Computed values

- In2CN [R-3m], (11-20)-oriented surface, 10.0 Å thick layer: r²SCAN vacuum work function 4.76 eV
- YB6 [Pm-3m], neutral Y vacancy, supercell of 28 atoms, under yttrium-rich conditions: PBE defect formation energy 2.76 eV
- CeAs [Fm-3m], neutral Ce vacancy, periodic cell with 32 atoms: PBEsol (remark: doubtful) total spin moment per cell 7.872 μ_B
- MoSi3C4 [P3m1]: PBEsol K0 221 GPa